First-principles data

Compound & Case & Method & Remark & Equilibrium mole fraction at the temperature corresponding to a vapor pressure of 1 mmHg \\
\hline
gaseous TiC9ClH21O3 in the saturated vapor over solid Ti2(OiPr)6Cl2 & molecular crystal, space group P43212, 4 formula units per primitive cell & PBE0-D4//rev-vdW-DF2 & the same calculation in rev-vdW-DF2 missed its lab check on differences between like compounds; melting and decomposition are ignored; this method overstates metal-organics' vapor pressures, on average over tenfold; a very soft mode may overstate the entropy and pressure & 1 \\